Relaxed structures from a DFT study of RhCl(CO)2 adsorbed on Si-terminated MnP-type RhSi(011) (axes b < a < c) precovered with 20.2 Rh per nm²

They can include metastable forms and reference structures, such as a clean host or a free molecule. Learned potentials proposed many of the starting structures, and made any amorphous part.

A slab (C2ClO2Rh81Si48), relaxed in rev-vdW-DF2 with the first 48 atoms held:
134
Lattice="13.2151 0 0 -5.5688 11.9845 0 0 0 27.5" pbc="T T F"
Si 12.645 1.027 6
Si 5.431 1.414 6
Si 7.949 4.023 6
Si 0.735 4.41 6
Si 3.253 7.019 6
Si 9.255 7.406 6
Si -1.443 10.016 6
Si 4.559 10.403 6
Rh 10.353 0.718 6.726
Rh 1.421 2.201 6.726
Rh 5.657 3.714 6.726
Rh 9.94 5.197 6.726
Rh 0.961 6.71 6.726
Rh 5.244 8.194 6.726
Rh -3.735 9.707 6.726
Rh 0.548 11.19 6.726
Rh 3.475 0.243 6.992
Rh 7.711 1.756 6.992
Rh -1.221 3.239 6.992
Rh 3.015 4.752 6.992
Rh 7.298 6.235 6.992
Rh -1.681 7.748 6.992
Rh 2.602 9.231 6.992
Rh 6.838 10.744 6.992
Si 3.701 2.543 7.718
Si 9.702 2.93 7.718
Si -0.995 5.539 7.718
Si 5.006 5.926 7.718
Si 7.524 8.535 7.718
Si 0.31 8.922 7.718
Si 2.828 11.531 7.718
Si -4.386 11.918 7.718
Si 0.161 2.173 8.795
Si 6.162 2.559 8.795
Si 8.68 5.169 8.795
Si 1.466 5.556 8.795
Si 3.984 8.165 8.795
Si -3.23 8.552 8.795
Si -0.712 11.161 8.795
Si 5.289 11.548 8.795
Rh 6.848 0.35 9.521
Rh 11.084 1.863 9.521
Rh 2.152 3.346 9.521
Rh 6.388 4.859 9.521
Rh -2.544 6.343 9.521
Rh 1.692 7.856 9.521
Rh 5.975 9.339 9.521
Rh -3.004 10.852 9.521
Rh 4.23 1.418 9.758
Rh 8.458 2.932 9.794
Rh -0.463 4.407 9.779
Rh 3.753 5.917 9.76
Rh 8.06 7.406 9.76
Rh -0.936 8.919 9.767
Rh 3.348 10.394 9.775
Rh 7.569 11.911 9.755
Si 1.961 1.074 10.525
Si 5.777 7.065 10.507
Si 8.225 9.734 10.508
Si 9.085 0.734 10.561
Si 4.41 3.723 10.561
Si 10.497 4.062 10.557
Si -0.297 6.72 10.572
Si 1.083 10.06 10.563
Si 11.594 0.718 11.539
Si 5.628 0.389 11.553
Si 0.933 3.33 11.573
Si 6.922 3.724 11.578
Si 9.46 6.353 11.587
Si 2.215 6.714 11.574
Si 4.701 9.321 11.59
Si -2.465 9.746 11.563
Rh 3.341 0.086 12.213
Rh 7.157 6.046 12.198
Rh 7.659 1.572 12.344
Rh -1.35 3.052 12.29
Rh 2.948 4.554 12.285
Rh -1.745 7.571 12.303
Rh 2.424 9.031 12.313
Rh 6.724 10.478 12.274
Rh 0.62 0.982 12.441
Rh 8.789 8.512 12.404
Rh 4.96 2.557 12.527
Rh 9.201 4.109 12.514
Rh 0.25 5.482 12.515
Rh 4.481 7.028 12.476
Rh -0.231 10.024 12.513
Rh 4.046 11.466 12.462
Si 6.621 8.182 13.455
Si -1.793 5.03 13.69
Si 4.909 4.974 13.732
Si 0.148 7.935 13.704
Si 2.038 11.048 13.727
Si 9.566 2.071 13.79
Rh 5.691 0.328 13.922
Rh 11.466 0.778 13.896
Rh 1.255 3.088 13.897
Rh -2.659 9.9 13.933
Si -4.682 11.032 13.854
Si 3.047 1.586 14.027
Rh 6.901 3.839 13.982
Rh 9.591 6.426 14.03
Rh 2.143 6.75 13.968
Rh 4.663 9.236 14.065
Rh 7.003 6.318 14.834
Rh -1.214 3.162 15.07
Rh 8.362 8.654 15.077
Rh 7.731 1.732 15.246
Rh 3.128 4.52 15.176
Rh 0.487 5.076 15.239
Rh 4.361 6.829 15.242
Rh 2.179 9.17 15.155
Rh 0.418 0.933 15.287
Rh 4.92 2.44 15.303
Rh 9.252 4.01 15.343
Rh -0.423 9.858 15.273
Rh 6.622 10.646 15.25
Rh 3.814 11.341 15.299
Rh 3.815 0.071 15.719
Rh 0.096 7.46 15.945
Rh -1.872 5.672 15.99
Rh -2.364 8.301 16.041
Rh 10.25 1.617 16.091
Rh -3.921 10.793 16.138
Rh 1.295 11.491 16.11
Rh 2.4 2.258 16.224
Rh 5.575 4.71 16.29
Rh 6.064 8.348 16.292
Rh 8.886 6.531 16.695
C 9.824 4.721 17.181
C -3.394 8.007 17.704
Cl 6.418 6.442 17.8
O 9.963 4.221 18.254
O -3.442 8.438 18.8

A slab (C2ClO2Rh81Si48), relaxed in rev-vdW-DF2 with the first 48 atoms held:
134
Lattice="13.2151 0 0 -5.5688 11.9845 0 0 0 27.5" pbc="T T F"
Si 12.645 1.027 6
Si 5.431 1.414 6
Si 7.949 4.023 6
Si 0.735 4.41 6
Si 3.253 7.019 6
Si 9.255 7.406 6
Si -1.443 10.016 6
Si 4.559 10.403 6
Rh 10.353 0.718 6.726
Rh 1.421 2.201 6.726
Rh 5.657 3.714 6.726
Rh 9.94 5.197 6.726
Rh 0.961 6.71 6.726
Rh 5.244 8.194 6.726
Rh -3.735 9.707 6.726
Rh 0.548 11.19 6.726
Rh 3.475 0.243 6.992
Rh 7.711 1.756 6.992
Rh -1.221 3.239 6.992
Rh 3.015 4.752 6.992
Rh 7.298 6.235 6.992
Rh -1.681 7.748 6.992
Rh 2.602 9.231 6.992
Rh 6.838 10.744 6.992
Si 3.701 2.543 7.718
Si 9.702 2.93 7.718
Si -0.995 5.539 7.718
Si 5.006 5.926 7.718
Si 7.524 8.535 7.718
Si 0.31 8.922 7.718
Si 2.828 11.531 7.718
Si -4.386 11.918 7.718
Si 0.161 2.173 8.795
Si 6.162 2.559 8.795
Si 8.68 5.169 8.795
Si 1.466 5.556 8.795
Si 3.984 8.165 8.795
Si -3.23 8.552 8.795
Si -0.712 11.161 8.795
Si 5.289 11.548 8.795
Rh 6.848 0.35 9.521
Rh 11.084 1.863 9.521
Rh 2.152 3.346 9.521
Rh 6.388 4.859 9.521
Rh -2.544 6.343 9.521
Rh 1.692 7.856 9.521
Rh 5.975 9.339 9.521
Rh -3.004 10.852 9.521
Rh 4.234 1.407 9.769
Rh 8.45 2.93 9.778
Rh -0.468 4.401 9.764
Rh 3.755 5.917 9.773
Rh 8.051 7.399 9.767
Rh -0.941 8.918 9.772
Rh 3.354 10.394 9.757
Rh 7.579 11.918 9.767
Si 9.093 0.739 10.532
Si 1.972 1.07 10.535
Si 4.395 3.733 10.549
Si 10.488 4.063 10.547
Si -0.301 6.729 10.542
Si 8.229 9.727 10.525
Si 1.083 10.066 10.541
Si 5.779 7.059 10.555
Si 2.218 6.709 11.549
Si 5.613 0.342 11.587
Si 11.619 0.741 11.559
Si 0.918 3.336 11.568
Si 6.895 3.727 11.569
Si 9.434 6.319 11.574
Si 4.725 9.314 11.571
Si -2.461 9.728 11.569
Rh 2.443 9.033 12.227
Rh 3.321 0.064 12.278
Rh 7.637 1.523 12.313
Rh -1.369 3.068 12.285
Rh 2.929 4.521 12.314
Rh 7.149 6.059 12.274
Rh -1.775 7.522 12.302
Rh 6.744 10.502 12.266
Rh 4.947 2.502 12.448
Rh 0.224 5.481 12.442
Rh 8.786 8.492 12.423
Rh 4.096 11.481 12.422
Rh 0.648 1.035 12.454
Rh 9.134 4.019 12.463
Rh 4.453 7.02 12.515
Rh -0.231 10.023 12.493
Si 6.728 8.109 13.606
Si 2.898 2.075 13.698
Si -1.816 5.068 13.713
Si 2.091 11.22 13.696
Si 9.583 2.049 13.833
Si 0.117 8.003 13.813
Si -4.558 10.986 13.756
Rh 11.514 0.816 13.912
Si 4.837 5.079 13.857
Rh 2.059 6.767 13.901
Rh 5.65 0.279 13.992
Rh 0.931 3.259 13.973
Rh 6.765 3.807 13.953
Rh 9.435 6.263 13.991
Rh 4.778 9.26 13.97
Rh -2.601 9.798 13.958
Rh 2.225 9.211 14.877
Rh 3.3 0.198 15.122
Rh -1.459 3.181 15.122
Rh 2.898 4.636 15.147
Rh 6.974 6.276 15.077
Rh 6.769 10.627 15.15
Rh 0.53 0.841 15.224
Rh 7.657 1.635 15.158
Rh 4.75 2.374 15.208
Rh 9.014 3.893 15.229
Rh 0.022 5.385 15.204
Rh -1.756 7.662 15.198
Rh 8.522 8.397 15.175
Rh 4.011 11.466 15.207
Rh -0.364 9.881 15.294
Rh 4.21 6.932 15.394
Rh 2.292 2.396 16.139
Rh 5.356 4.623 16.171
Rh -2.434 5.426 16.164
Rh 0.665 7.624 16.243
Rh -3.974 10.607 16.166
Rh 6.148 8.462 16.338
Rh 1.584 11.353 16.267
Rh 10.016 1.814 16.394
Rh 3.768 9.517 16.967
C 3.434 11.463 17.208
Cl 2.743 7.358 17.498
O 9.443 0.407 17.91
C 5.427 9.238 18.051
O 5.86 9.386 19.132

A slab (C2ClO2Rh81Si48), relaxed in rev-vdW-DF2 with the first 48 atoms held:
134
Lattice="13.2151 0 0 -5.5688 11.9845 0 0 0 27.5" pbc="T T F"
Si 12.645 1.027 6
Si 5.431 1.414 6
Si 7.949 4.023 6
Si 0.735 4.41 6
Si 3.253 7.019 6
Si 9.255 7.406 6
Si -1.443 10.016 6
Si 4.559 10.403 6
Rh 10.353 0.718 6.726
Rh 1.421 2.201 6.726
Rh 5.657 3.714 6.726
Rh 9.94 5.197 6.726
Rh 0.961 6.71 6.726
Rh 5.244 8.194 6.726
Rh -3.735 9.707 6.726
Rh 0.548 11.19 6.726
Rh 3.475 0.243 6.992
Rh 7.711 1.756 6.992
Rh -1.221 3.239 6.992
Rh 3.015 4.752 6.992
Rh 7.298 6.235 6.992
Rh -1.681 7.748 6.992
Rh 2.602 9.231 6.992
Rh 6.838 10.744 6.992
Si 3.701 2.543 7.718
Si 9.702 2.93 7.718
Si -0.995 5.539 7.718
Si 5.006 5.926 7.718
Si 7.524 8.535 7.718
Si 0.31 8.922 7.718
Si 2.828 11.531 7.718
Si -4.386 11.918 7.718
Si 0.161 2.173 8.795
Si 6.162 2.559 8.795
Si 8.68 5.169 8.795
Si 1.466 5.556 8.795
Si 3.984 8.165 8.795
Si -3.23 8.552 8.795
Si -0.712 11.161 8.795
Si 5.289 11.548 8.795
Rh 6.848 0.35 9.521
Rh 11.084 1.863 9.521
Rh 2.152 3.346 9.521
Rh 6.388 4.859 9.521
Rh -2.544 6.343 9.521
Rh 1.692 7.856 9.521
Rh 5.975 9.339 9.521
Rh -3.004 10.852 9.521
Rh 4.228 1.408 9.773
Rh 8.451 2.933 9.772
Rh -0.467 4.401 9.774
Rh 3.754 5.923 9.774
Rh 8.053 7.403 9.77
Rh -0.943 8.925 9.765
Rh 3.358 10.398 9.768
Rh 7.577 11.917 9.768
Si 9.095 0.74 10.546
Si 1.967 1.067 10.547
Si 10.488 4.063 10.549
Si -0.297 6.728 10.533
Si 5.794 7.058 10.533
Si 8.218 9.728 10.548
Si 1.103 10.057 10.532
Si 4.397 3.731 10.551
Si 5.606 0.343 11.56
Si 11.599 0.738 11.564
Si 0.908 3.317 11.575
Si 6.897 3.725 11.579
Si 9.416 6.322 11.569
Si 2.211 6.712 11.559
Si 4.738 9.338 11.564
Si -2.504 9.724 11.571
Rh 3.317 0.064 12.29
Rh 7.611 1.534 12.279
Rh -1.384 3.071 12.3
Rh 2.925 4.515 12.312
Rh 7.138 6.053 12.284
Rh -1.796 7.516 12.264
Rh 2.448 9.063 12.281
Rh 6.755 10.537 12.302
Rh 0.241 5.479 12.438
Rh 4.454 7.015 12.449
Rh -0.264 10.026 12.422
Rh 0.621 1.021 12.462
Rh 4.943 2.501 12.467
Rh 9.136 4.046 12.457
Rh 8.766 8.488 12.459
Rh 4.058 11.498 12.461
Si 0.18 7.994 13.606
Si 9.558 2.02 13.728
Si -1.768 5.077 13.74
Si 6.748 8.007 13.703
Si 2.955 2.059 13.763
Si 4.772 4.948 13.812
Si -4.505 10.971 13.756
Si 2.074 10.97 13.784
Rh 5.71 0.234 13.944
Rh 11.498 0.797 13.947
Rh 2.092 6.815 13.917
Rh 4.858 9.268 13.934
Rh 0.997 3.232 13.957
Rh 6.775 3.817 13.973
Rh 9.486 6.266 13.984
Rh -2.55 9.731 13.985
Rh 3.357 0.149 15.091
Rh 7.672 1.648 15.13
Rh -1.346 3.187 15.125
Rh 4.413 6.938 15.134
Rh -1.575 7.538 15.1
Rh 0.572 0.852 15.214
Rh 4.841 2.288 15.247
Rh 9.049 3.858 15.228
Rh 0.11 5.358 15.236
Rh 7.102 6.201 15.166
Rh 8.57 8.374 15.206
Rh 2.546 9.12 15.202
Rh -0.182 9.753 15.173
Rh 6.806 10.634 15.172
Rh 3.966 11.324 15.241
Rh 2.796 4.687 15.254
Rh 10.12 1.635 16.115
Rh -3.952 10.616 16.143
Rh 1.5 11.389 16.148
Rh 5.265 4.623 16.202
Rh -2.371 5.369 16.163
Rh 2.386 2.259 16.266
Rh 6.199 8.439 16.291
Rh 0.813 7.573 16.352
C 3.436 4.463 17.181
Rh 3.223 6.428 17.29
O 3.01 3.525 17.882
C 1.583 7.327 18.114
Cl 4.894 7.942 18.157
O 1.326 7.47 19.254

A slab (C2ClO2Rh81Si48), relaxed in rev-vdW-DF2 with the first 48 atoms held:
134
Lattice="13.2151 0 0 -5.5688 11.9845 0 0 0 27.5" pbc="T T F"
Si 12.645 1.027 6
Si 5.431 1.414 6
Si 7.949 4.023 6
Si 0.735 4.41 6
Si 3.253 7.019 6
Si 9.255 7.406 6
Si -1.443 10.016 6
Si 4.559 10.403 6
Rh 10.353 0.718 6.726
Rh 1.421 2.201 6.726
Rh 5.657 3.714 6.726
Rh 9.94 5.197 6.726
Rh 0.961 6.71 6.726
Rh 5.244 8.194 6.726
Rh -3.735 9.707 6.726
Rh 0.548 11.19 6.726
Rh 3.475 0.243 6.992
Rh 7.711 1.756 6.992
Rh -1.221 3.239 6.992
Rh 3.015 4.752 6.992
Rh 7.298 6.235 6.992
Rh -1.681 7.748 6.992
Rh 2.602 9.231 6.992
Rh 6.838 10.744 6.992
Si 3.701 2.543 7.718
Si 9.702 2.93 7.718
Si -0.995 5.539 7.718
Si 5.006 5.926 7.718
Si 7.524 8.535 7.718
Si 0.31 8.922 7.718
Si 2.828 11.531 7.718
Si -4.386 11.918 7.718
Si 0.161 2.173 8.795
Si 6.162 2.559 8.795
Si 8.68 5.169 8.795
Si 1.466 5.556 8.795
Si 3.984 8.165 8.795
Si -3.23 8.552 8.795
Si -0.712 11.161 8.795
Si 5.289 11.548 8.795
Rh 6.848 0.35 9.521
Rh 11.084 1.863 9.521
Rh 2.152 3.346 9.521
Rh 6.388 4.859 9.521
Rh -2.544 6.343 9.521
Rh 1.692 7.856 9.521
Rh 5.975 9.339 9.521
Rh -3.004 10.852 9.521
Rh 3.733 5.894 9.738
Rh 8.059 7.416 9.734
Rh 4.225 1.413 9.764
Rh 8.443 2.944 9.776
Rh -0.472 4.412 9.784
Rh -0.947 8.92 9.781
Rh 3.372 10.391 9.784
Rh 7.575 11.912 9.764
Si 5.775 7.067 10.446
Si 9.112 0.734 10.517
Si 1.954 1.077 10.513
Si 10.475 4.072 10.524
Si 8.221 9.722 10.549
Si 1.111 10.046 10.53
Si 4.404 3.72 10.575
Si -0.292 6.731 10.557
Si 5.582 0.355 11.533
Si 9.445 6.391 11.528
Si 11.621 0.731 11.561
Si 0.884 3.357 11.566
Si 2.226 6.697 11.579
Si 4.771 9.234 11.631
Si -2.522 9.713 11.587
Si 6.829 3.744 11.702
Rh 7.17 6.07 12.099
Rh 3.327 0.069 12.235
Rh 7.618 1.502 12.249
Rh -1.41 3.09 12.291
Rh 2.868 4.48 12.293
Rh -1.781 7.536 12.326
Rh 2.45 9.017 12.282
Rh 6.731 10.52 12.275
Rh 9.092 4.041 12.415
Rh 4.475 6.933 12.362
Rh -0.254 9.98 12.424
Rh 4.122 11.458 12.418
Rh 0.65 1.033 12.468
Rh 0.239 5.565 12.517
Rh 8.746 8.55 12.501
Rh 4.928 2.566 12.573
Si 9.666 1.995 13.544
Si 2.106 11.183 13.599
Si 2.754 1.919 13.675
Si -1.842 5.129 13.681
Si 0.307 7.976 13.67
Si -4.591 10.932 13.76
Rh 5.621 0.223 13.888
Rh 0.857 3.307 13.95
Rh 9.406 6.323 13.914
Rh 11.595 0.78 13.959
Rh 2.244 6.719 14.03
Si 6.84 7.416 13.988
Rh 5.029 8.944 14.002
Rh -2.551 9.86 13.996
Rh 6.449 4.341 14.068
Si 3.946 4.305 14.396
Rh 7.419 1.994 14.857
Rh 4.917 6.379 14.967
Rh 2.434 9.268 14.981
Rh 11.616 3.231 15.077
Rh 8.945 3.931 15.106
Rh -1.584 7.629 15.074
Rh -0.152 9.855 15.149
Rh 4.211 11.084 15.133
Rh 3.349 0.256 15.222
Rh 0.72 0.908 15.203
Rh 8.601 8.412 15.248
Rh 6.833 10.615 15.241
Rh 4.99 2.237 15.325
Rh -0.06 5.352 15.348
Rh 9.723 1.51 15.846
Rh 2.572 2.886 15.886
Rh 7.637 6.071 15.881
Rh 1.771 11.673 15.897
Rh 10.638 5.507 16.094
Rh 0.87 7.608 16.246
Rh -3.922 10.656 16.179
Rh 2.368 5.406 16.296
Rh 6.217 8.381 16.393
Rh 4.696 4.341 16.714
Rh 3.606 7.784 16.655
Cl 6.66 5.015 17.766
C 2.118 6.876 17.763
C 4.938 8.538 17.93
O 1.891 6.741 18.922
O 5.005 8.92 19.039

A slab (C2ClO2Rh81Si48), relaxed in rev-vdW-DF2 with the first 48 atoms held:
134
Lattice="13.2151 0 0 -5.5688 11.9845 0 0 0 27.5" pbc="T T F"
Si 12.645 1.027 6
Si 5.431 1.414 6
Si 7.949 4.023 6
Si 0.735 4.41 6
Si 3.253 7.019 6
Si 9.255 7.406 6
Si -1.443 10.016 6
Si 4.559 10.403 6
Rh 10.353 0.718 6.726
Rh 1.421 2.201 6.726
Rh 5.657 3.714 6.726
Rh 9.94 5.197 6.726
Rh 0.961 6.71 6.726
Rh 5.244 8.194 6.726
Rh -3.735 9.707 6.726
Rh 0.548 11.19 6.726
Rh 3.475 0.243 6.992
Rh 7.711 1.756 6.992
Rh -1.221 3.239 6.992
Rh 3.015 4.752 6.992
Rh 7.298 6.235 6.992
Rh -1.681 7.748 6.992
Rh 2.602 9.231 6.992
Rh 6.838 10.744 6.992
Si 3.701 2.543 7.718
Si 9.702 2.93 7.718
Si -0.995 5.539 7.718
Si 5.006 5.926 7.718
Si 7.524 8.535 7.718
Si 0.31 8.922 7.718
Si 2.828 11.531 7.718
Si -4.386 11.918 7.718
Si 0.161 2.173 8.795
Si 6.162 2.559 8.795
Si 8.68 5.169 8.795
Si 1.466 5.556 8.795
Si 3.984 8.165 8.795
Si -3.23 8.552 8.795
Si -0.712 11.161 8.795
Si 5.289 11.548 8.795
Rh 6.848 0.35 9.521
Rh 11.084 1.863 9.521
Rh 2.152 3.346 9.521
Rh 6.388 4.859 9.521
Rh -2.544 6.343 9.521
Rh 1.692 7.856 9.521
Rh 5.975 9.339 9.521
Rh -3.004 10.852 9.521
Rh 4.227 1.406 9.771
Rh 8.45 2.933 9.773
Rh -0.471 4.404 9.772
Rh 3.754 5.925 9.767
Rh 8.043 7.396 9.766
Rh -0.94 8.922 9.766
Rh 3.36 10.395 9.77
Rh 7.579 11.915 9.769
Si 9.087 0.741 10.544
Si 1.976 1.068 10.538
Si 4.4 3.729 10.55
Si 10.487 4.066 10.544
Si -0.291 6.724 10.54
Si 5.79 7.057 10.549
Si 1.106 10.056 10.529
Si 8.223 9.714 10.56
Si 5.609 0.352 11.568
Si 11.585 0.725 11.56
Si 0.904 3.346 11.561
Si 6.89 3.736 11.568
Si 9.41 6.351 11.56
Si 2.206 6.722 11.574
Si 4.743 9.324 11.568
Si -2.488 9.715 11.554
Rh 3.315 0.068 12.306
Rh 7.614 1.545 12.299
Rh -1.391 3.054 12.287
Rh 2.918 4.54 12.278
Rh 7.132 6.075 12.308
Rh -1.779 7.52 12.273
Rh 2.436 9.047 12.3
Rh 6.747 10.535 12.294
Rh 0.607 1.05 12.421
Rh 9.133 4.033 12.449
Rh -0.239 10.019 12.431
Rh 4.048 11.471 12.444
Rh 4.918 2.502 12.477
Rh 0.223 5.503 12.479
Rh 4.443 7.04 12.458
Rh 8.762 8.514 12.515
Si 9.584 2.012 13.727
Si 4.874 5.017 13.719
Si 0.241 7.992 13.681
Si -4.413 11.044 13.695
Si 2.061 11.048 13.749
Si 2.939 1.968 13.821
Si -1.788 4.968 13.803
Si 6.805 8.022 13.829
Rh 1.05 3.286 13.94
Rh 9.52 6.261 13.912
Rh -2.523 9.747 13.921
Rh 5.668 0.255 13.958
Rh 11.482 0.713 13.956
Rh 6.797 3.783 13.952
Rh 2.126 6.732 13.985
Rh 4.853 9.246 13.954
Rh 7.699 1.641 15.146
Rh -1.669 7.441 15.058
Rh 2.5 9.137 15.125
Rh -0.219 9.829 15.146
Rh 6.981 10.505 15.087
Rh 3.287 0.058 15.224
Rh 0.529 0.879 15.166
Rh -1.249 3.113 15.157
Rh 9.098 3.847 15.204
Rh 3.04 4.576 15.157
Rh 0.134 5.358 15.243
Rh 7.272 6.148 15.181
Rh 4.394 6.829 15.231
Rh 3.937 11.325 15.216
Rh 4.795 2.306 15.269
Rh 8.832 8.441 15.413
Rh 10.16 1.605 16.12
Rh 5.483 4.603 16.123
Rh 1.487 11.396 16.139
Rh 2.298 2.356 16.185
Rh 0.794 7.601 16.225
Rh 6.213 8.334 16.162
Rh -2.277 5.203 16.297
Rh -4.165 10.965 16.633
C -3.129 7.629 16.76
Rh -2.175 9.376 16.866
O 10.016 6.68 17.548
Cl -0.207 8.541 18.093
C -3.138 10.444 18.279
O -3.148 10.656 19.433

A slab (Rh80Si48), relaxed in rev-vdW-DF2 with the first 48 atoms held:
128
Lattice="13.2151 0 0 -5.5688 11.9845 0 0 0 27.5" pbc="T T F"
Si 12.645 1.027 6
Si 5.431 1.414 6
Si 7.949 4.023 6
Si 0.735 4.41 6
Si 3.253 7.019 6
Si 9.255 7.406 6
Si -1.443 10.016 6
Si 4.559 10.403 6
Rh 10.353 0.718 6.726
Rh 1.421 2.201 6.726
Rh 5.657 3.714 6.726
Rh 9.94 5.197 6.726
Rh 0.961 6.71 6.726
Rh 5.244 8.194 6.726
Rh -3.735 9.707 6.726
Rh 0.548 11.19 6.726
Rh 3.475 0.243 6.992
Rh 7.711 1.756 6.992
Rh -1.221 3.239 6.992
Rh 3.015 4.752 6.992
Rh 7.298 6.235 6.992
Rh -1.681 7.748 6.992
Rh 2.602 9.231 6.992
Rh 6.838 10.744 6.992
Si 3.701 2.543 7.718
Si 9.702 2.93 7.718
Si -0.995 5.539 7.718
Si 5.006 5.926 7.718
Si 7.524 8.535 7.718
Si 0.31 8.922 7.718
Si 2.828 11.531 7.718
Si -4.386 11.918 7.718
Si 0.161 2.173 8.795
Si 6.162 2.559 8.795
Si 8.68 5.169 8.795
Si 1.466 5.556 8.795
Si 3.984 8.165 8.795
Si -3.23 8.552 8.795
Si -0.712 11.161 8.795
Si 5.289 11.548 8.795
Rh 6.848 0.35 9.521
Rh 11.084 1.863 9.521
Rh 2.152 3.346 9.521
Rh 6.388 4.859 9.521
Rh -2.544 6.343 9.521
Rh 1.692 7.856 9.521
Rh 5.975 9.339 9.521
Rh -3.004 10.852 9.521
Rh 4.232 1.418 9.757
Rh 8.457 2.94 9.797
Rh -0.467 4.401 9.774
Rh 3.755 5.922 9.758
Rh 8.057 7.404 9.771
Rh -0.936 8.92 9.759
Rh 3.347 10.396 9.778
Rh 7.571 11.911 9.758
Si 1.968 1.071 10.521
Si 5.789 7.06 10.525
Si 8.217 9.732 10.529
Si 9.081 0.739 10.565
Si 4.41 3.725 10.559
Si 10.492 4.069 10.559
Si -0.299 6.721 10.552
Si 1.083 10.059 10.562
Si 11.59 0.72 11.546
Si 5.628 0.386 11.555
Si 0.92 3.321 11.561
Si 6.915 3.741 11.584
Si 9.459 6.362 11.598
Si 2.204 6.719 11.566
Si 4.704 9.325 11.576
Si -2.471 9.726 11.551
Rh 3.345 0.069 12.205
Rh 7.648 1.582 12.342
Rh -1.36 3.057 12.296
Rh 2.923 4.545 12.26
Rh 7.164 6.073 12.26
Rh -1.743 7.557 12.28
Rh 2.431 9.042 12.32
Rh 6.708 10.495 12.281
Rh 0.621 0.973 12.431
Rh 8.754 8.516 12.443
Rh 4.942 2.556 12.527
Rh 9.192 4.111 12.513
Rh 0.247 5.48 12.484
Rh 4.455 7.019 12.452
Rh -0.229 10.028 12.506
Rh 4.043 11.478 12.47
Si 6.63 8.062 13.581
Si 4.892 4.974 13.697
Si -1.762 5.061 13.693
Si 0.119 7.957 13.726
Si 9.565 2.054 13.774
Si -4.638 10.991 13.803
Si 2.049 11.033 13.751
Rh 5.707 0.324 13.92
Rh 11.48 0.78 13.912
Rh 1.2 3.097 13.891
Rh 2.113 6.766 13.945
Rh -2.641 9.868 13.912
Si 2.996 1.629 13.96
Rh 6.888 3.854 13.984
Rh 9.581 6.41 14.038
Rh 4.698 9.228 14.013
Rh 7.147 6.28 15.048
Rh -1.241 3.177 15.091
Rh 7.713 1.742 15.233
Rh 9.288 3.953 15.233
Rh 3.066 4.568 15.159
Rh 0.454 5.083 15.247
Rh 4.358 6.82 15.213
Rh 8.427 8.539 15.179
Rh 2.218 9.142 15.163
Rh 6.71 10.651 15.224
Rh 0.494 0.871 15.252
Rh 4.871 2.387 15.291
Rh -0.424 9.877 15.295
Rh 3.862 11.322 15.288
Rh 3.712 0.08 15.607
Rh -1.917 5.689 15.942
Rh -2.341 8.278 15.873
Rh 0.121 7.471 15.967
Rh 10.209 1.629 16.087
Rh 5.508 4.678 16.138
Rh 1.35 11.467 16.098
Rh 2.367 2.317 16.198
Rh 6.045 8.395 16.175
Rh -3.907 10.681 16.17
